First-principles data

amorphous In-Ga mixed oxide with a molar In-to-Ga ratio of 1:5, Ga atom (with a share of the trapped electrons; neighbours O at 1.89, 1.91 and 1.94 Å; nearest metal Ga at 2.41 Å; 4.45 Å from the defect) at interstitial H (charge -1; as a hydroxyl; nearest metals Ga at 2.3 Å, Ga at 2.5 Å, Ga at 2.6 Å, Ga at 2.7 Å and Ga at 2.7 Å) by HSE06 ΔSCF on r2SCAN geometries (remark: not checked against measurements; a learned potential made the glass; metals trap two of the electrons, and in HSE06 such forms are almost never as stable as charge +1; includes a lasting rearrangement of the glass; without the cell's charged background, about 0.2 eV higher per unit of positive charge) => core-level Ga 2p binding-energy shift (relative to its element's mean in the defect-free film) -0.66 eV
a-HfO2 with OH coverage of 6.7 nm⁻², Cl atom (bonded to Ga; accepting an H bond from O; one of 2 alike) of intact adsorbed GaCl3, 0.84 nm⁻² coverage by PBEsol ΔSCF on r2SCAN+rVV10 geometries (remark: its lab check passed, but had no case like this; one small patch, and a learned potential made the glass; a bond of the surface opens) => core-level Cl 2p3/2 binding energy (from the vacuum level of the adsorbate-free surface, calibrated to one measured line) 204.04 eV
a 4-atom Mn cluster on monolayer 1T-HfS2, unreacted with the surface by PBEsol (remark: the same calculation in r2SCAN+rVV10 missed its lab check; its magnetic state differs between methods; the flat form isn't level) => energy of the heaped or upright form less the flat-lying form -0.27 eV
P63mc phase of ZnO incorporating 2.6×10²¹ Hf atoms per cm³ in place of 6.25% of its Zn atoms, neutral dopant in a 3m configuration, repeated periodically, cell clamped at the dopant-free r2SCAN lattice, SO coupling ignored by LAK on r2SCAN geometries (remark: not checked against measurements; another form is close in energy, and other methods may prefer it) => shift on doping of the lowest level into which the valence band edge splits -0.560 eV, spectral weight of the lowest level into which the valence band edge splits 8 %, shift on doping of the second-lowest level into which the valence band edge splits 0.009 eV, spectral weight of the second-lowest level into which the valence band edge splits 63 %
MoO2F2* → MoO2F* + F* on Mo(110) with 10.7 × 10¹⁴ F atoms/cm² present beforehand, periodic surface cell of 1.12 square nanometres by rev-vdW-DF2 (remark: this method missed its lab check on clean surfaces' barriers; the layer rearranges into a higher form than its reference, and a lower one may exist; the layer has a lower arrangement that the search missed; the saddle has no imaginary mode on a rigid slab; an earlier saddle may be higher) => activation barrier from the adsorbed reactant 0.13 eV
reaction HI* → H* + I* on Ir(111) precovered with 1.9 (MeCp) per nm², periodic surface cell of 1.61 square nanometres by harmonic transition-state theory on RPBE//rev-vdW-DF2 (remark: the saddle is mainly another motion than the bond's breaking) => log10 of the backward rate constant in s⁻¹ (300 °C, per site at unit coverages) -2.5
O2* → 2 O* on the Si-terminated (112) surface of tetragonal WSi2 with 12.9 preadsorbed O atoms per nm², periodic surface cell of 1.24 square nanometres by RPBE//rev-vdW-DF2 (remark: the surface itself rearranges; the layer rearranges into a higher form than its reference, and a lower one may exist; may include a further rebuilding of the surface; any barrier to entering the layer is left out) => energy of the transition state relative to the gas-phase reactant -1.39 eV
gas-phase dissociation SiMe3(CF3) → SiMe3 + CF3 by CCSD(T)//ωB97X-D3(BJ) (remark: not checked against measurements) => bond dissociation energy at 0 K 4.05 eV
a-SiO2 surface at a coverage of 4.1 OH/nm², band of the bend of OH bonded to Si (mixed with the rock of CH3 bonded to C; rock of CH2 bonded to C and N; the higher in wavenumber of 2 such; 2 modes per cell) at the reacting site after the step O-H* + SiMe3(NEt2) → O-SiMe2(NEt2)* + CH4, slab model with a cell area of 1.5 nm² by rev-vdW-DF2 (remark: such values missed their lab check in r2SCAN+rVV10; one small patch, and a learned potential made the glass; the product may have lower forms) => harmonic wavenumber (intensity-weighted mean) 1203 cm-1
rutile SnO2 [No. 136], Hf_i diffusion, path: the lowest for long-range travel along one line, charge +4 by r2SCAN (remark: not checked against measurements) => lowest principal value of the saddle's elastic dipole less the ground state's orientation average (positive if it expands the crystal) -7.7 eV, middle principal value of the saddle's elastic dipole less the ground state's orientation average (positive if it expands the crystal) 4.7 eV, highest principal value of the saddle's elastic dipole less the ground state's orientation average (positive if it expands the crystal) 4.7 eV
BN [No. 216], Mg_B-C_N, charge -1, spin 1/2, about C3v symmetry, nucleus: N with 4 B at 1.55 to 1.58 Å, 2.6 Å from the atom with the most spin, mean of 6 alike by HSE06 => principal ¹⁴N hyperfine value (smallest in size) 0.61 MHz, principal ¹⁴N hyperfine value (middle in size) 0.72 MHz, principal ¹⁴N hyperfine value (largest in size) 1.86 MHz, core-polarization part of the isotropic ¹⁴N hyperfine coupling -0.23 MHz
amorphous In-Ga-Zn oxide (In:Ga:Zn = 1:4:1), O atom (bonded to 1 In, 1 Ga and 1 Zn; 3.45 Å from the defect) at an O vacancy holding two H (charge +2; as one H on metal and a hydroxyl; the missing O was bonded to 1 In, 1 Ga and 1 Zn; nearest metals Ga at 2.1 Å, Zn at 2.2 Å, In at 2.7 Å, Ga at 2.8 Å and Zn at 3.1 Å) by HSE06 on r2SCAN geometries (remark: such values missed their lab check; a learned potential made the glass) => quadrupole coupling C_Q of ¹⁷O 5.65 MHz
amorphous In-Ga mixed oxide with a molar In-to-Ga ratio of 3:1, O atom (bonded to 2 In and 1 Ga; 2.64 Å from the defect) at an O vacancy holding two H (charge +2; as one H on metal and a hydroxyl; the missing O was bonded to 3 In and 1 Ga; nearest metals Ga at 2.0 Å, In at 2.1 Å, In at 2.2 Å, In at 2.4 Å and In at 3.6 Å) by HSE06 on r2SCAN geometries (remark: such values missed their lab check; a learned potential made the glass) => quadrupole coupling C_Q of ¹⁷O 5.49 MHz
amorphous GeO2, reaction Ge-O + HBr → Ge-Br + H-O of one molecule with one Ge-O bond, at one 1.74 Å bond picked for a low transition state, with the attacked Ge bonded to 4 O, and the leaving O to 2 Ge at an angle of 131° to the bond by PBE0-D3(BJ) on r2SCAN+rVV10 geometries (remark: barely checked against measurements; a learned potential made the glass; probably about 0.2 eV too low, to judge by coupled cluster on molecules; the attacked bond doesn't fully break; a higher saddle may lie on the way) => transition-state energy (relative to the free gas and the empty glass) 0.05 eV, activation barrier (from the molecule's lowest state beside the bond) 0.21 eV
GaAs, v_As-Ga_As, in the q = +1 charge state by r2SCAN (remark: such values missed their lab check; one k-point can split like atoms by about 0.3 eV) => initial-state As 3d binding-energy shift from the perfect crystal (one atom 6.5 Å from the defect's centre) 0.33 eV
an interstitial O2 molecule in amorphous In-Zn oxide (In:Zn = 1:2), at a site beside a void where it rests at charge 0 as a triplet O2 molecule, with O bonded to Zn at 2.44 Å, and O bonded to Zn at 2.21 Å, Zn at 2.38 Å, Fermi level at the conduction band minimum, against O2 gas by HSE06 (relaxed in HSE06) (remark: a learned potential made the glass; not checked against measurements, and a related check on crystals missed; without dispersion; one site in one model) => formation energy (charge -1) 0.48 eV, formation energy (charge -2) 0.48 eV
β-Si3N4(0001) with 6.0 NH2 and 6.0 NH per nm², band of the Si-N stretch of NH2 bonded to Hf and Si (one mode per cell) at the reacting site after the step N-H* + Hf(NMe2)4 → N-Hf(NMe2)3* + HNMe2, 1.5 nm² cell by r2SCAN+rVV10 (remark: not checked against measurements; the product may have lower forms) => infrared intensity (per cell, field normal to the surface) 48 km/mol
short-circuited Rh(111)/Hf0.5Zr0.5O2(111)/Rh(111) capacitor with the film in the ferroelectric Pca2_1 phase, 6 cation planes thick, ordered alloy, fcc Rh strained to fit the film, abrupt single-domain model, polarization counted from cubic fluorite, with 1/2 N added for each outermost cation at its top interface, polarized toward the top interface by RPBE on r2SCAN+rVV10 geometries (remark: not checked against measurements) => shift of the top interface's electron barrier from the stoichiometric interface's 0.17 eV
amorphous Al2O3 on amorphous InGaZn4O7, Zn atom (bonded to 4 O at 1.88 to 2.13 Å; 3.4 Å from the defect's centre; 4.0 Å into the amorphous InGaZn4O7 from the interface) at N on O's site with added H (charge +5; spin moment 1 μB; 6.7 Å into the amorphous InGaZn4O7 from the interface) in a stack by PBEsol ΔSCF on HSE06 geometries (remark: atoms' shifts narrowly missed their lab check; one small model of the interface; the mean of any spin-split line; includes a wider rearrangement of the stack; an unsure alignment; atoms move off their sites) => core-level Zn 2p binding-energy shift (relative to the mean line inside the amorphous InGaZn4O7 without the defect) 1.22 eV
hydroxyl-covered wurtzite ZnO(0001) bearing 5.6 μ-OH per nm², etch step *Zn + *OH + HF(g) + NH3(g) → *Zn-F + H2O(g) + NH3(g) (HF turning OH into H2O, with NH3 as the proton's relay), lateral cell size: 1.08 nm² by r2SCAN+rVV10 (remark: the polar slab has an unscreened field) => length of the new Zn-F bond in the product 1.89 Å
4H-SiC [No. 186], vanadium substituting for Si complexed with B substituting for C, 4H, q = 0, sites: C (4 Si at 1.89 Å) and Si (4 C at 1.88–1.89 Å) by r2SCAN => Bader charge of C (mean over 3 atoms 2.4 Å from the defect's centre) -2.40 e, Bader charge of Si (mean over 3 atoms 2.5 Å from the defect's centre) 2.56 e, Bader charge of Si (mean over 4 atoms 3.2 Å from the defect's centre) 2.74 e, Bader charge of C (one atom 3.3 Å from the defect's centre) -2.74 e, Bader charge of Si (mean over 3 atoms 3.8 Å from the defect's centre) 2.73 e, Bader charge of C (one atom 4.0 Å from the defect's centre) -2.73 e
reaction Si3H8* → SiH3SiHSiH3* + H* on Si-terminated C54-TiSi2(111) precovered with 3.9 (Cp) per nm², periodic surface cell of 1.82 square nanometres by harmonic transition-state theory on r2SCAN+rVV10//rev-vdW-DF2 (remark: the same calculation in rev-vdW-DF2 missed its lab check on clean surfaces' barriers; it may split as it lands; the layer has a lower arrangement that the search missed; the surface itself rearranges; the layer rearranges into a higher form than its reference, and a lower one may exist; the barrier may be too low, as DFT didn't follow the whole path) => log10 of the forward rate constant in s⁻¹ (200 °C) -11.3, log10 of the forward rate constant in s⁻¹ (300 °C) -7.4, log10 of the forward rate constant in s⁻¹ (400 °C) -4.6
bare TiN(100), one impact of a neutral 25 eV H atom, incident along the normal, on a line that passes 1.08 Å from N at the top and 1.12 Å from Ti 0.2 Å below the top, slab at 0 K by r2SCAN molecular dynamics (remark: the total energy wasn't well conserved; one trajectory, not a mean; leaves out the loss to the electrons, which may be larger) => greatest recoil energy of any of the slab's Ti atoms 0.93 eV, greatest recoil energy of any of the slab's N atoms 4.59 eV
Ge(111) with a monolayer of F (one on each outermost Ge atom), etch step (*Ge)GeF3 + H2O(g) → *GeH + GeF3(OH)(g) (H2O breaking the last Ge-Ge back bond; once the site has reacted with 2 F2), lateral cell size: 1.25 nm² by HSE06-D3(BJ)//r2SCAN+rVV10 (remark: an adsorbed atom starts beneath the surface; its k-points omit Γ, so the gap may be too wide) => calculated gap of the thin slab with its surface states (before the step) 1.85 eV, highest occupied level of the slab (before the step, relative to vacuum) -7.97 eV, lowest unoccupied level of the slab (before the step, relative to vacuum) -6.12 eV